{"formula": "AlN(10-10) with one F on each top Al and one H on each top N", "case": "recoil ejection of F from the surface, 0.93 nm² slab at 0 K, outermost F with 1 bond to substrate Al, launched at 7.99 eV along the outward normal, single run", "xc": "r2SCAN molecular dynamics", "peak retarding force on the recoiling fluorine atom [eV/Å]": 4.12, "upward shift of the fluorine atom where the force is largest [Å]": 0.62, "polar emission angle as the F comes clear of the surface [°]": 12, "lateral KE of the ejected F as it comes clear [eV]": 0.04, "E_kin of the slab at the instant the ejected F clears the surface [eV]": 0.22, "maximum slab-atom displacement d_max as the F clears the surface [Å]": 0.32}
{"formula": "Si(110), with one H on each top Si atom, then modified (H replaced by F: 9.6 per nm²)", "case": "recoil ejection of F from the surface, kick along the outward normal to the F atom, which has 1 F-Si bond to the surface and lies 0.05 Å below the highest atom, 1.25 nm² cell at 0 K, one trajectory after a recoil of 7.238 eV", "xc": "r2SCAN molecular dynamics", "peak retarding force on the recoiling fluorine atom [eV/Å]": 3.95, "upward shift of the fluorine atom where the force is largest [Å]": 0.54, "polar emission angle as the F comes clear of the surface [°]": 38, "lateral KE of the ejected F as it comes clear [eV]": 0.28, "E_kin of the slab at the instant the ejected F clears the surface [eV]": 0.37, "maximum slab-atom displacement d_max as the F clears the surface [Å]": 0.60}